Calculated properties

thermal CoSi<sub>2</sub> ALD on Si-terminated CoSi<sub>2</sub>(111) with the amidinate precursor Co(Me-amd)2 followed in turn by the co-reactants Si<sub>2</sub>Cl<sub>6</sub> and H<sub>2</sub>, doses: 10 Pa for 2 s then 100 Pa for 10 s then 100 Pa for 10 s, with 5 s purges, Me-amd: N,N'-dimethylacetamidinate by a mean-field microkinetic model on rev-vdW-DF2 (worse than guessing on published processes) (remark: this model missed its lab check; growth from the precursor alone may be false; the precursor already loosens a ligand as it lands; the model has no sink for the precursor's carbon, so any that stays limits growth; no growth of CoSi2, with solid C favoured; that may be false, as this functional puts deposition too far uphill; not yet steady) -> net Co growth per cycle (200 °C) 0.011 atoms/nm²
thermal-mode ALD Co on Co(0001) (precursor: Co(CO)<sub>3</sub>(NO), co-reactant: H<sub>2</sub>O), doses: 10 Pa for 2 s then 100 Pa for 10 s, with 5 s purges by a mean-field microkinetic model on optB88-vdW//rev-vdW-DF2 (worse than guessing on published processes) (remark: this model missed its lab check; the model has no sink for the precursor's carbon, so any that stays limits growth; unlimited, CVD-like growth from an endless supply of gas, with solid CoN (which is unstable to its elements at 300 °C, and so stands for an impure film) favoured) -> net Co growth per cycle (200 °C) 0.21 atoms/nm²